RhCl3* + BH2* → RhCl2* + BH2Cl* on Rh(111) / optB88-vdW//rev-vdW-DF2 (remark: this method puts whole depositions too far uphill) / reaction energy (each species adsorbed separately) 0.15 eV
(100) silicon with a 2×1 dimer reconstruction and every dimer atom singly F-terminated, etch step F2(g) → F (on a further Si and a further Si) + F (on the site's neighbour Si), with the surface's Si-Si parted (the first reaction of F2 near the C-Si back bond of (*Si)2(*SiF)CF; C in place of the reacting Si atom), 1.18 nm² slab model / r2SCAN+rVV10 / zero-point correction to the activation barrier (from the adsorbed state) -0.02 eV / zero-point correction to the transition-state energy (relative to the separated reactants) 0.00 eV / zero-point correction to the adsorption energy before reaction 0.03 eV / zero-point correction to the reaction energy (from the separated reactants to the product) 0.06 eV
the reaction SiCl3CH3* → CH3* + SiCl3* on Ni/Si-terminated NiSi(111) / harmonic transition-state theory on rev-vdW-DF2 (remark: this method missed its lab check on barriers; only an estimate, as no saddle converged) / log10 of the forward rate constant in s⁻¹ (200 °C) 0.1 / log10 of the forward rate constant in s⁻¹ (300 °C) 2.0 / log10 of the forward rate constant in s⁻¹ (400 °C) 3.4 / log10 of the backward rate constant in s⁻¹ (300 °C, per site at unit coverages) -8.2 / log10 of the reaction probability per collision from the gas (300 °C) -10.5
β-trisilicon tetranitride, nitrogen antisite on the silicon site, total magnetic moment 1 μB for q = 0 and 0 μB for q = -1, metastable configuration at q = -1 / DD-r2SCAN (remark: such values missed their lab check) / emission width at 0 K (electron capture at charge 0) 0.53 eV / emission width at 0 K (hole capture at charge -1) 0.55 eV
amorphous Ga2O3, Ga atom (neighbours O at 1.87, 1.88, 1.93, 1.98 and 2.02 Å; nearest metal Ga at 2.82 Å; 2.64 Å from the defect) at interstitial H (charge +1; as a hydroxyl; nearest metals Ga at 2.5 Å, Ga at 2.6 Å, Ga at 2.9 Å, Ga at 3.0 Å and Ga at 3.3 Å) / r2SCAN (remark: not checked against measurements; a learned potential made the glass; without the cell's charged background, about 0.2 eV higher per unit of positive charge; with the core hole its sign may differ) / initial-state Ga 1s binding-energy shift (relative to its element's mean in the defect-free film) 0.33 eV / initial-state Ga 1s binding-energy shift (relative to the same atom without the defect) 0.48 eV
the reaction CHNH* → CNH* + H* on Mo(111) / optB88-vdW//rev-vdW-DF2 (remark: not checked against measurements) / reaction energy (each species adsorbed separately) -0.41 eV
amorphous In-Zn-O with In:Zn = 1:1, In atom (bonded to 5 O at 2.09 to 2.22 Å), sample 1, generated by quenching, no defect introduced / r2SCAN (remark: such values missed their lab check, which had only other elements; a learned potential made the glass; the sign means little, as η is near 1) / quadrupole coupling C_Q of ¹¹⁵In -177 MHz / field-gradient asymmetry η 0.93
gaseous FeCp(CO)2, name: dicarbonyl(cyclopentadienyl)iron / ωB97M-V//ωB97X-D3(BJ) / Fe 3d share of the orbital emptied by vertical ionization 69 % / C 2p share of the orbital emptied by vertical ionization 19 % / O 2p share of the orbital emptied by vertical ionization 10 % / root-mean-square radius of the orbital emptied by vertical ionization 1.4 Å